Calculated properties

MPB, on r²SCAN with the gap of HSE06 predicts that CuAlGeSiAs4 [I-4] has a minimum pitch between two waveguides at 1550 nm of 959 nm.

DFT (r2SCAN) predicts that orthorhombic silicon(II) sulfide (SiS) [Pmma] has a net spin moment of 0.00 μB/atom.

DFT (r2SCAN) predicts that W4GeSi7 [P4mm] has a mean atomic volume of 13.6 Å3/atom.

B3LYP gives tetragonal Ba2 N2 O1 Zr1 [P4/nmm] a mean atomic volume of 20.1 Å3/atom.

DFT (r2SCAN) predicts that orthorhombic Ba5 Hf5 K1 Nb1 O18 [Pmmm] has a bulk modulus B of 171 GPa.

DFT (r2SCAN) predicts that hexagonal C1 Si3 Ti5 [P63/mcm] has a net spin moment of 0.00 μB/atom.

r²SCAN+rVV10 predicts that tetragonal Ag1 Ga1 Ge1 Se4 [I-4] has a mean atomic volume of 24.8 Å3/atom.

DFT (r2SCAN) gives hexagonal Ge1 Ir3 Sn2 [P-62m] a computed bandgap of 0.00 eV.

r²SCAN+U predicts that tetragonal manganese monoxide (MnO) [I-4m2] has a net spin moment of 0.00 μB/atom.

DFT (r2SCAN) gives trigonal ordered SrIn1.5Ga0.5As2 [P3m1] a net spin moment of 0.00 μB/atom.

ensemble Monte Carlo (on r²SCAN's valleys corrected by HSE06) gives tetragonal Ge1 Li2 P4 Zn3 [I-42m] (bands: hse06, direction: fastest, kelvin: 300, field: 100, length: 50) an electron drift mobility in the field direction from Monte Carlo simulation of 620 cm² V⁻¹ s⁻¹.

DFT (r2SCAN) predicts that rhombohedral Be1 Mg1 O4 Si1 [R3] has a r2SCAN full-QHA average linear CTE at 300 K of 2.3 ppm/°C, an absolute ratio of negative- to positive-Grüneisen mode contributions to thermal expansion at 300 K, calculated with r²SCAN of 31 % and a thermoelastic relaxation strength at 300 K (r2SCAN) of 0.86 parts per thousand.